{"compound": "HCl-modified Ge(100) (1.6 HCl nm⁻² added to the bare p(2×2) buckled-dimer surface)", "system": "recoil ejection of H from the surface, H recoil perpendicular to and away from the surface, site 0.51 Å below the outermost atom, 1 H–Ge surface bond, cell area 1.28 nm², 0 K", "method": "r2SCAN molecular dynamics", "remark": "this method missed its lab check on differences between elements' cohesive energies; from the kinematics of one elastic head-on hit from behind, so not a sputtering threshold", "E_min for He ions to deliver the threshold recoil [eV]": 4.99, "E_min for Ne ions to deliver the threshold recoil [eV]": 17.7, "E_min for Ar ions to deliver the threshold recoil [eV]": 33.4, "E_min for Kr ions to deliver the threshold recoil [eV]": 68.3, "E_min for Xe ions to deliver the threshold recoil [eV]": 106, "critical electron-beam energy for recoil ejection [keV]": 1.47}
{"compound": "reactant complex of the gas-phase oxidative addition RhCp(CO) + PH3 → RhH(PH2)Cp(CO)", "system": "multiplicity: singlet", "method": "PW6B95-D3(BJ)//ωB97X-D3(BJ)", "remark": "not checked against measurements", "relative enthalpy at 298 K (vs. separated reactants) [kJ/mol]": -188.2}
{"compound": "Cl-terminated Si(100)-(2×1) (one Cl per dimer atom)", "system": "C atom (in CH3; bonded to 3 H, and to Si of the surface) of reacted AlMe2(OiPr) (split into C4H10AlClO (with Cl from the slab, with no bond to the surface) and CH3 (on Si)), coverage = 0.85/nm2", "method": "HSE06 ΔSCF on r2SCAN+rVV10 geometries", "remark": "not checked against measurements; other products may be lower", "C 1s binding energy shift relative to C bonded to 3 H and Al in gas-phase AlMe2(OiPr) [eV]": -0.23}
{"compound": "SiH2Cl2* dissociation to SiH2Cl* + Cl* on the (10-12) face of Si-terminated NbSi2 carrying 7.8 CH3 per nm²", "system": "slab cell with a surface area of 1.53 nm²", "method": "RPBE//rev-vdW-DF2", "remark": "the surface itself rearranges; the layer rearranges into a higher form than its reference, and a lower one may exist; may include a further rebuilding of the surface; any barrier to entering the layer is left out", "ETS relative to the gas-phase reactant [eV]": 2.11}
{"compound": "perovskite BaTiO3 with 4 Ba replaced by Na and 4 Ti by Nb in a supercell of 8 formula units", "system": "Cc (No. 9), one stress-free SQS cell, pseudocubic setting with a ≤ b ≤ c", "method": "r2SCAN+rVV10", "remark": "not checked against measurements; the cell is polar, so this may be a frozen ferroelectric's response; includes local shifts around the defects", "P_ion (formal charges) [μC/cm2]": 24.6}
{"compound": "GaAs (gallium monoarsenide)", "system": "H_{i}-Mg_{Ga}, charge -1, spin 1/2, about Cs symmetry, nucleus: Ga with 4 As at 2.44 to 2.46 Å, 7.95 Å from the atom with the most spin", "method": "DD-PBE0 on HSE06 geometries", "remark": "this charge is never the stable one; not fully relaxed; the isotropic part lacks core polarization", "gallium-69 contact hyperfine constant [MHz]": 188, "Ga-69 dipolar hyperfine constant A_dip (A∥ = A_iso + 2A_dip) [MHz]": 5.28}
{"compound": "m-zirconium(IV) oxide", "system": "Si_{Zr}-C_{O}, charge -1, spin 1/2, on the O site with 4 Zr at a mean 2.21 Å, about C1 symmetry, nucleus: Zr with 6 O at 2.07 to 2.31 Å and 1 C at 2.57 Å, 2.57 Å from the atom with the most spin", "method": "HSE06 hybrid DFT", "remark": "this charge is never the stable one; the isotropic part is numerically unsure by about 3 MHz; the isotropic part lacks core polarization", "⁹¹Zr isotropic hyperfine coupling constant [MHz]": -12.3}
{"compound": "rutile SnO2, clean (110) surface", "system": "ordered monolayer of the carboxylic acid C8H8O2 (R-COOH → RCOO* + H*, R = benzyl, H* on a surface anion)", "method": "BEEF-vdW on rev-vdW-DF2 geometries", "remark": "not checked against measurements; sensitive to the slab's thickness; a small difference, which magnifies errors", "ΔE_rxn per additional molecule for a coverage change from 2.33 to 3.11 nm⁻² (exothermic if negative) [eV]": -1.8}
{"compound": "4H-carborundum", "system": "Sc_{Si}-Cl_{C}, 4H structure, charge state -1, defect point group C1", "method": "HSE06 at r2SCAN's lattice", "length of the shortest Cl–Si bond at the defect center [Å]": 2.151}
{"compound": "outward migration of hydrogen at W(110)", "system": "H coverage 15.8 atoms/nm² (9 per cell), most weakly bound atom moving from its most stable subsurface site (depth ≤ 2.15 Å) to its most stable surface site, the rest staying adsorbed", "method": "RPBE on rescaled rev-vdW-DF2 geometries", "remark": "not checked against measurements; metastable, as a structure with another adatom moved lies lower; the saddle leads to a state with another adatom moved; not the effective barrier, as the route passes a lower minimum that would trap the atom", "transition-state energy relative to the initial state, excluding zero-point energy [eV]": 0.08}
{"compound": "amorphous HfO2 with 6.7 OH per nm²", "system": "band of the bend of OH bonded to two Hf (the 2nd highest in wavenumber of 6 such; 2 modes per cell), 1.2 nm² cell", "method": "rev-vdW-DF2", "remark": "not checked against measurements; one small patch, and a learned potential made the glass", "infrared band strength per cell for out-of-plane polarisation [km/mol]": 13}
{"compound": "tetragonal barium metatitanate", "system": "Au_{Ti} defect", "method": "r2SCAN with HSE06 band edges", "remark": "the perfect host is probably unstable at 0 K", "ZPL (e⁻ capture at q = +1) [eV]": 1.90, "reorganisation energy λ for electron capture by a centre of charge +1 [eV]": 1.21, "average phonon energy for electron capture in charge state +1 [meV]": 66, "S (Huang–Rhys, lower bound) for e⁻ capture at q = +1": 18.1, "configuration-coordinate crossing-point barrier for electron capture by the +1 charge state [eV]": 0.10}
{"compound": "amorphous phase of In-Ga-Zn-O with 4:2:3 cation stoichiometry", "system": "In atom (with a share of the trapped electrons; neighbours O at 2.11, 2.12, 2.17 and 2.20 Å; nearest metal Zn at 2.60 Å; 2.17 Å from the defect) at an O vacancy with one H 3.7 Å away (charge -1; as H on metal; the missing O was bonded to 1 In, 1 Ga and 2 Zn; the metals nearest to the vacant site are Zn at 1.6 Å, In at 2.0 Å, In at 2.2 Å, Zn at 2.3 Å and Ga at 3.0 Å)", "method": "r2SCAN ΔSCF", "remark": "not checked against measurements; a learned potential made the glass; it may ionize in a larger cell; metals trap two of the electrons, and in HSE06 such forms are almost never as stable as charge +1; without the cell's charged background, about 0.2 eV higher per unit of positive charge", "indium 3d core-level binding energy minus its mean value in the film without defects [eV]": -0.07}
{"compound": "zincblende zinc monosulfide", "system": "Co_{i} defect", "method": "r2SCAN with HSE06 band edges", "remark": "a lower state may be missing; less sure for a partly filled d or f shell; the host's gap may be too narrow", "double donor level (+2/+1) above Ev [eV]": 0.82, "double donor level (+2/+1) below Ec [eV]": 2.55, "donor level (+1/0) above Ev [eV]": 2.82, "donor level (+1/0) below Ec [eV]": 0.55}
{"compound": "Au substituting for Ru in amorphous Ru70Ta30", "system": "mean value over the sites sampled", "method": "RPBE on r2SCAN geometries", "remark": "the same calculation in r2SCAN missed its lab check; a learned potential made the glass; only 2 sites gave a value; sites were chosen for an easy hop of the host's atom", "ΔQ relative to Ru self-diffusion (ΔEm − Eb, vacancy mechanism, Eb > 0 for attraction) [eV]": -0.59}
{"compound": "Co(CO)3(NO)* → Co(CO)2(NO)* + CO* on the (110) face of CoAl, Al/Co-terminated, with 4.4 CO nm⁻² preadsorbed", "system": "slab cell with a surface area of 0.91 nm²", "method": "harmonic transition-state theory on RPBE//rev-vdW-DF2", "remark": "no saddle was found on the path; may be too fast, as any rise to the separated fragments isn't counted", "log₁₀ of the reaction probability per gas-surface collision at 300 °C, without blocking by the layer": -2.3}
{"compound": "aqueous cleavage of the Hf-O bond of Hf(OH)3-OZr(OH)3 (a cluster model of doped or mixed HfO2) by F⁻", "system": "3 additional explicit H₂O, etchant at 1 mol L⁻¹, path starting with binding of the new group at the metal center", "method": "LC-ωPBE-D3(BJ)/SMD//B3LYP-D4", "remark": "this method missed its lab check; the change with temperature is unreliable; the metal has fewer neighbors than in many solids, so may react far more easily than its film; the metal may hold too few waters; ωB97M-V's barriers on metals are below measured ones; forms with a further bridge, which can be much lower, were left out", "log₁₀(k_TST/s⁻¹) per bond (80 °C, [etchant] = 1 M)": 4.2}
{"compound": "clean (1-102) face of Al2O3 in the alpha phase", "system": "C atom (bonded to 2 H, C and S) of intact adsorbed EtSH, coverage = 0.82/nm2", "method": "HSE06 ΔSCF on r2SCAN+rVV10 geometries", "remark": "not checked against measurements; at best metastable, as a reacted form is lower", "core-level C 1s binding-energy shift relative to C bonded to 2 H, C and S in gaseous EtSH [eV]": -0.15}
{"compound": "freestanding (111)-oriented monoclinic HfO2 (P21/c) thin film with a thickness of 6 cation layers", "system": "unpassivated, 1 Al on Hf sites plus 1 interstitial H per 49 Å² surface cell, dopants in the top cation layer", "method": "PBEsol on r2SCAN+rVV10 geometries", "remark": "not checked against measurements", "energy to incorporate Al from α-Al₂O₃ and H2O while expelling monoclinic HfO2 [eV per Al]": 0.002, "doping-induced shift of the dopant-side vacuum level relative to the far-side vacuum level [eV]": -0.53}
{"compound": "the reaction Ti(N(CH3)2)2Cl2* → Ti(N(CH3)2)Cl2* + N(CH3)2* on Si-terminated C54-TiSi2(111) precovered with 7.3 CH3 per nm²", "system": "1.36 nm² cell", "method": "rev-vdW-DF2", "remark": "this method missed its lab check on clean surfaces' barriers; the layer has a lower arrangement that the search missed; the surface itself rearranges; counts from the reactant's rearranged layer; the top may be too high, as its layer is in a higher form than the reactant's; may include a further rebuilding of the surface; a lower path, on which other bonds change too, may exist", "ETS relative to the gas-phase reactant [eV]": 2.84}
{"compound": "bare Ir(111)", "system": "C atom (in C11H10Co2O5; bonded to H, C and 2 Co) of the adsorbed product of the step CCTBA → CO* + C11H10Co2O5* (CCTBA dissociates at its Co-C bond), coverage 0.98 per nm²", "method": "PBEsol ΔSCF on r2SCAN+rVV10 geometries", "remark": "not checked against measurements; the product may have lower forms; a charge-transfer final state, so the main line may lie higher", "core-level C 1s binding-energy shift (relative to C bonded to H, C and 2 Co in gaseous CCTBA, after adding the adsorbate-free surface's work function) [eV]": -1.19}
{"compound": "HF-mediated Sc–N bond scission in the ScN model cluster ScCl2(H2O)-NHSc(OH)2(H2O) in water", "system": "3 additional explicit H₂O, etchant at 1 mol L⁻¹, path starting with binding of the new group at the metal center", "method": "ωB97M-V/SMD//B3LYP-D4", "remark": "this method missed its lab check; includes the metal's uptake of water; the metal may hold too few waters; forms with a further bridge, which can be much lower, were left out", "electronic energy of the reactant complex relative to the isolated reactants [kJ/mol]": -185.4, "electronic energy of the first transition state (Sc-F bond formation) relative to the separated reactants [kJ/mol]": -167.6, "electronic energy change from separated reactants to the intermediate in which the metal has gained a ligand other than water and the bond is still intact [kJ/mol]": -219.5, "electronic energy at the second saddle point (breaking Sc···N bond, 2 transfers of H) with the separated reactants taken as zero [kJ/mol]": -150.6, "product complex (PC) electronic energy relative to infinitely separated reactants [kJ/mol]": -265.9}
{"compound": "N2 on Al/Ru-terminated RuAl(110)", "method": "detailed balance with unit sticking on r2SCAN+rVV10//rev-vdW-DF2", "remark": "the same calculation in rev-vdW-DF2 missed its lab check on binding energies; the slab's lower magnetic state isn't used", "log10 of the rate constant for desorption in s⁻¹ at 200 °C": 5.3, "log10 of the rate constant for desorption in s⁻¹ at 300 °C": 7.0, "log10 of the rate constant for desorption in s⁻¹ at 400 °C": 8.1}
{"compound": "amorphous Ga-Zn mixed oxide with a molar Ga-to-Zn ratio of 5:1", "system": "O atom (of a hydroxyl; neighbours Ga at 1.87 Å (which has 4 O), Ga at 2.19 Å (5 O); H at 0.972 Å; 0.97 Å from the defect) at interstitial H (charge +1; as a hydroxyl; nearest metals Ga at 2.3 Å, Ga at 2.8 Å, Ga at 2.9 Å, Zn at 2.9 Å and Ga at 3.1 Å)", "method": "HSE06 on r2SCAN geometries", "remark": "such values missed their lab check; a learned potential made the glass", "C_Q (e²qQ/h) of ¹⁷O [MHz]": -6.66, "η (EFG)": 0.80}